InSiTe<sub>3</sub> [No. 162], cadmium-for-silicon substitution (CdSi), substitution level 1/6
functional: rVV10
calculated occupied-unoccupied gap: 0.000 eV

SrSn2Te3 [C2/m], S substituting for Te (site 1 of 2), 1 in 15
functional: HSE06
remark: doubtful: the cells may differ in a second way, such as a distortion that only some of them made, so their differences needn't come from the stated change
calculated maximum gap around the Fermi energy: 1.408 eV
calculated occupied-unoccupied gap: 1.408 eV

ScSeCl [No. 59], two-dimensional structure, 2L
functional: HSE06+D3
ionisation energy: 6.61 eV

Al<sub>7</sub>InAs<sub>8</sub> [No. 25], neutral arsenic-site vacancy (VAs) (site 2 of 6), 32-atom simulation cell, with respect to the elemental phases
functional: PBEsol
E<sub>f</sub>: 4.10 eV

PtLa<sub>4</sub>SeS<sub>2</sub> [No. 10], bromine-for-sulfur substitution (BrS) (site 1 of 2), substitution level 1/8
functional: AM05
DOS near E<sub>F</sub> (about ±0.4 eV): 0.677 states/eV per atom

Pd<sub>3</sub>Se<sub>2</sub> [No. 146], phosphorus-for-selenium substitution (PSe), substitution level 1/14
functional: HSE06
substitutional energy: -0.15 eV

VCr2Mn [I4/mmm]
functional: r²SCAN-L
calculated bandgap: 0.00 eV

ZrPd7As2 [I4/mmm], (100) surface, 8.1 Å film
functional: r2SCAN
γ<sub>surf</sub>: 1.33 J m⁻²